First-principles data

Ti4NbCo5 in P4/mmm; r2SCAN; modulus of rigidity: 84.9 GPa; tensile modulus: 218 GPa; Poisson coefficient: 0.28; mass per unit volume: 7.07 g/cm³; bulk modulus of elasticity: 166 GPa; universal elastic anisotropy index: 0.02